formula, symmetry, case, theory, remark, work function Φ [eV]
WC, P-6m2, "isolated 1.85 nm thick (0001) slab, 13-layer slab, W-terminated on both sides", RPBE on rescaled r2SCAN geometries, this method missed its lab check on elements' work functions, 4.86